Calculated properties

hybrid DFT (HSE06) run on Si, substitutional Pt atom, charge -1, spin 1/2, about C1 symmetry, nucleus: Si with 4 Si at 2.35 to 2.36 Å, 3.73 Å from the atom with the most spin (remark: not the lowest state that a search found; the ground state is unsure) finished: atomic spin population (Voronoi partitioning) = 0.034 electrons, s-orbital spin population in the atom's PAW sphere = 0.004 electrons, l = 1 component of the spin population in the atom's PAW sphere = 0.010 electrons, d contribution to the site's PAW-sphere spin magnetisation = 0.002 electrons
r²SCAN on HSE06 geometries run on 4H-SiC in P63mc, As–C defect pair (As_Si–C_i), 4H polytype, charge 0, spin 1/2, on the hexagonal site of Si, about Cs symmetry, nucleus: C with 1 C at 1.40 Å and 3 Si at 1.83 to 1.88 Å, 1.4 Å from the atom with the most spin finished: atomic spin population (Voronoi partitioning) = 0.126 electrons
DD-PBE0 on HSE06 geometries run on monoclinic HfO2, Au in an interstitial position, charge 0, spin 1/2, about C1 symmetry, nucleus: Au with 3 O at 2.17 to 2.35 Å and 4 Hf at 2.59 to 2.81 Å, part of the defect and with the most spin (remark: this charge is never the stable one) finished: atomic spin population (Voronoi partitioning) = 0.288 electrons
DD-PBE0 on HSE06 geometries run on low quartz (SiO2), Al–Cu defect pair (Al_Si–Cu_i), charge +1, spin 1/2, about C1 symmetry, nucleus: Si with 4 O at 1.59 to 1.64 Å, 2.8 Å from the atom with the most spin finished: atomic spin population (Voronoi partitioning) = 0.001 electrons
r²SCAN on HSE06 geometries run on β-Si3N4 in P63/m, C in an interstitial position, charge +3, spin 1/2, about Cs symmetry, nucleus: Si with 4 N at 1.70 to 1.86 Å, 2.83 Å from the atom with the most spin, mean of 2 alike finished: atomic spin population (Voronoi partitioning) = 0.013 electrons